- Ni3AgAl4 [R3m], (11-20) surface, 4.1 Å film: EAM (force field) (remark: doubtful: the cells may differ in a second way, such as a distortion that only some of them made, so their differences needn't come from the stated change) surface energy σ 1.3 J m⁻²
- GeSi5 [P2/c, #13], (001) slab, 4.1 Å film, hydrogen-capped: SG4 electron affinity 3.0 eV
- CsNa2P [Pmmn], neutral Na interstitial, 32-atom cell, from the pure elements: HSE06 (remark: doubtful: it includes the strain energy of another functional's geometry) energy of formation 1.5 eV
- VPd7 [I4/mmm, #139]: r²SCAN+rVV10 DOS within ~0.2 eV of EF 0.851 states/eV per atom
- Mg2Cd8S6Te3Se [Pm, #6]: PET-OMAD-S (machine-learned potential) atomic volume 27 Å^3/atom
- AgZnTe2, (110) film, about 9 Å thick: HSE06 work function 5.6 eV
- SrPO3F [P21/c, #14], (001) slab, 10.3 Å film: r2SCAN electron affinity 1.4 eV
- Cu2B2S3Se [C2], Hg substituting for Cu, 1 in 8: r²SCAN+D3(BJ)-ATM calculated maximum gap around the Fermi energy 1.189 eV, calculated energy of the lowest unoccupied state relative to the highest occupied state 0.000 eV
- W3Al8 [C2/m], (100) surface, 13.4 Å film: r²SCAN+SOC DOS within ~0.2 eV of EF 0.439 states/eV per atom
- IrBiS [P213, #198]: PET-OMAD-S (machine-learned potential) Hill-averaged shear modulus GH 78.24 GPa, Young's modulus (Voigt–Reuss–Hill average) 197.6 GPa, stiffness matrix element C11 267.1 GPa, stiffness matrix element C12 74.85 GPa, stiffness matrix element C44 68.16 GPa, Voigt-Reuss-Hill Poisson ratio ν_VRH 0.263
- Zr4N5 [I4/m], (100) surface, 7.2 Å film: HSE06 work function 1.9 eV
- In6AlP5Sb2 [R3m]: MACE-MPA-0 (machine-learned potential) Hill-averaged shear modulus GH 22.09 GPa, Young's modulus (Voigt–Reuss–Hill average) 58.67 GPa, stiffness matrix element C11 91.47 GPa, stiffness matrix element C12 41.26 GPa, stiffness matrix element C13 37.28 GPa, stiffness matrix element C33 97.93 GPa
- IrCo2Al, (110) film, about 7 Å thick, with Cu for the outermost Al: PBEsol DOS within ~0.2 eV of EF 1.361 states/eV per atom, spin polarization P close to the Fermi level -25.58 %, largest on-site spin moment 1.306 μ_B
- Au13In3 [P-6m2], Cd substituting for In (site 1 of 2), 1 in 6: HSE06 DOS within ~0.4 eV of EF 0.240 states/eV per atom
- ScZrPtPd [F-43m], (110) surface, 4.6 Å film: WC work function 3.2 eV
- Cs2OsO2F4 [C2/m, #12]: HSE06 formation energy per atom -2.1 eV/atom
- Ba3LaS4 [P2/c, #13]: HISS calculated E_gap 0.0 eV
- Au3InSb2 [I4/mmm, #139], (110) slab, 11.2 Å film: r²SCAN+SOC calculated E_gap 0.0 eV
- Ti2VSi3 [Amm2, #38], (010) slab, 5.6 Å film: PBEsol surface energy σ 2.3 J m⁻²
- Mg2GaAl2 [P2/m, #10], (001) slab, 13.8 Å film: vdW-DF DOS within ~0.2 eV of EF 0.529 states/eV per atom
- V3Mo3Sb2 [R32, #155], (10-10) slab, 6.1 Å film: HSE06 (remark: doubtful: it includes the strain energy of another functional's geometry) surface energy σ 2.2 J m⁻²
- Sc2Rh3Ga [P-3m1], (10-10) surface, 3.8 Å film: r2SCAN DOS within ~0.2 eV of EF 0.433 states/eV per atom
- Ru4IrNiAl6 [P4mm], neutral Al vacancy (site 5 of 6), 48-atom cell: HSE06 DOS within ~0.4 eV of EF 0.434 states/eV per atom
- La5Ru2Au [Fmmm, #69], neutral Au vacancy (V_Au), 32-atom cell: v2-sregTM DOS within ~0.4 eV of EF 0.955 states/eV per atom